First-principles data

r2SCAN+rVV10 gives PtOF2 (P21212) a mean atomic volume of 11.5 A^3/atom. DFT (r2SCAN) predicts that Sc2Ta3Ir5 (Pmma) has a mean atomic volume of 16.5 A^3/atom. DFT (r2SCAN) gives SrZr2NbN5 (Pnma) a mean atomic volume of 13.2 A^3/atom. DFT (r2SCAN) predicts that MnPdPt2 (P4/mmm) has a mean atomic volume of 14.9 A^3/atom. DFT (r2SCAN) predicts that Mg2CrAu (C2/m) has a mean atomic volume of 17.8 A^3/atom. DFT (r2SCAN) predicts that FeAl2Si (P63/mmc) (spin-restricted) has a mean atomic volume of 13.1 A^3/atom. DFT (r2SCAN) gives Ba2PF (P21/c) a mean atomic volume of 29.4 A^3/atom. DFT (r2SCAN) predicts that Ti4C (P21/m) has a mean atomic volume of 15.0 A^3/atom. r2SCAN+U predicts that RbVO2 (Ima2) has a mean atomic volume of 17.4 A^3/atom. DFT (r2SCAN) predicts that Cu20Be6Si (Fm-3m) has a mean atomic volume of 10.8 A^3/atom. optB86b-vdW gives As2TeS2 (C2/c) a mean atomic volume of 25.8 A^3/atom. DFT (r2SCAN) gives BaZr4Si2 (Aea2) a mean atomic volume of 26.6 A^3/atom.